Simulation summary

crystal & lab value & functional & direction-averaged ω$_{p}$ [eV] & direction-averaged ρλ [10⁻¹⁶ Ω m²] \\
\hline
face-centered cubic Pd & plasma energy = 6.5 eV (crystalline, Drude range up to 0.16 eV, damping 0.16 eV, optical) & PBEsol & 7.088 & 4.268 \\